Na6P4W (space group P63mc)
functional: r2SCAN meta-GGA
remark: signs depend on the cell's orientation
second harmonic generation (SHG) coefficient d33: 62.5 pm/V
second harmonic generation (SHG) coefficient d31: 3.37 pm/V

ordered Zr0.5Ti0.5O2 (space group P2/c), positive charge carriers (holes)
functional: HSE06+SOC
Seebeck coefficient at 600 K and a carrier concentration of 1e+18 cm⁻³: 797 μV K⁻¹
Seebeck coefficient at 600 K and a carrier concentration of 1e+19 cm⁻³: 599 μV K⁻¹
Seebeck coefficient at 600 K and a carrier concentration of 1e+20 cm⁻³: 403 μV K⁻¹
Seebeck coefficient at 600 K and a carrier concentration of 1e+21 cm⁻³: 222 μV K⁻¹